Q: What does r2SCAN give for NbMo2O8 [P-3m1]?
A: The shear modulus is 14 GPa and the Young's modulus is 36 GPa.

Q: What does r2SCAN give for Sc4AgS2 [Cmcm]?
A: The density is 4.19 g/cm³, the energy above competing phases is 7 meV/atom, the cohesive energy is 4.86 eV/atom and the states at Fermi level is 0.48 per eV per atom.

Q: What does r2SCAN give for Sr2IrSi [R3m]?
A: The volume is 31.4 Å³/atom.

Q: What does r2SCAN give for Cu2Hg3S4 [P21/c]?
A: The volume is 22.9 Å³/atom.

Q: What does r²SCAN+rVV10 give for a neutral Sn vacancy in BaPt2SnBi [P21/m]?
A: The change of the net moment by a vacancy is 0.00 μB.

Q: What does r2SCAN give for a (131)-oriented ScIn2 surface [Cmmm]?
A: The work function is 4.06 eV.

Q: What does r²SCAN+rVV10 give for ordered Mg0.5Cd0.25Zn0.25O [I-42m]?
A: The bulk modulus is 128 GPa.

Q: What does r2SCAN give for a (101)-oriented Cd11Ti(CN2)12 surface [C2/m]?
A: The surface energy is 0.43 J/m2.

Task: estimate the HSE06 result for ZnP4 [P41212].
Answer: computed least direct gap 1.54 eV

Task: estimate the r2SCAN result for a (21-30)-oriented ZrTiAl surface [P63/mmc].
Answer: surface energy 1.89 J/m2

Task: estimate the r2SCAN result for Ba2NbO(PO4)2F [P21].
Answer: net moment 0.00 μB/atom

Task: estimate the derived from HSE06, and from the study of doping limits (r²SCAN+rVV10, against HSE06's band edges) result for LiScTe2 [P-3m1].
Answer: span between the two doping limits 1.86 eV

Q: What does r2SCAN give for the (010) surface of Ba8InRh7F40 [P-1] (remark: perhaps lowered by a distortion)?
A: The surface energy is 0.54 J/m2.

Q: What does r2SCAN give for ZrFe3 [P-4m2]?
A: The largest atomic moment is 3.16 μB, the magnetisation is 1.28 T, the size of the spin polarisation at Fermi level is 15 % and the lead of parallel spins over the best other order is 109 meV per magnetic atom.

Q: What does PBEsol give for Rh5Si3 [Pbam]?
A: The net moment is 0.00 μB/atom.

Task: estimate the r²SCAN+rVV10, at 300 K with vibrations result for Zr10In3Sn3 [P-62m].
Answer: volume at 300 K with vibrations by r2SCAN 22.83 Å³ per atom